Compound & Case & Method & Largest oxygen–titanium–oxygen bond angle [deg] \\
\hline
gaseous TiPh(OMe)3⁻ & doublet, anion of: trimethoxo(phenyl)titanium & ωB97X-D3(BJ) & 122 \\